First-principles data

Q: What does HSE06 hybrid DFT give for the (110) surface of InGaSb2 (I-42d) (6.7 Å film)?
A: The surface energy σ is 0.5 J/m².